According to TASK, CaSiSeO6 [P312, No. 149] (remark: doubtful) has a hole mass (harmonic mean over directions) of 3.429 m_e.
At the DFT-LDA level, C15 ZrCo2 (remark: without LO-TO splitting) shows a highest zone-center phonon of 326 cm⁻¹.
Experiment gives unstrained Bi2Se3 (R-3m) an electron mass of 0.16 m_e (density-of-states, from transport, extrapolated to band edge). At the r2SCAN meta-GGA level, orthorhombic Bi2Se3 [Pnma] (+1.5% shear strain between [010] and [001]) shows an electron effective mass of 0.30 electron masses.
According to HSE06 hybrid DFT, Sc2GeO5 [C2/c, No. 15] (-2% uniaxial strain along [010]) has a calculated band gap of 6.25 eV.
At the r2SCAN meta-GGA level, Sc5AlN6 [P4/mmm] shows a formation energy of -2.03 eV per atom.
According to Stillinger-Weber (force field), Hg3S2Se [P-4m2, No. 115] has a lowest optical phonon at the zone centre (negative if imaginary) of 33.27 cm⁻¹.
According to r2SCAN meta-GGA, PbIn2SnO6 [R-3] has a density of 6.821 g/cm³, a mean distance to the nearest neighbour of 2.153 Å, a lattice constant a of 5.568 Å and a mean distance from the Pb site to its 6 nearest neighbours of 2.582 Å.
At the PBEsol+DMFT level, VAu [P4/mmm, No. 123] (-3% uniaxial strain along [001]) shows a largest lasting moment of a d shell in the paramagnet of 1.347 μB, a largest instantaneous moment of a d shell of 2.349 μB and a mass enhancement of the quasiparticles of 2.369.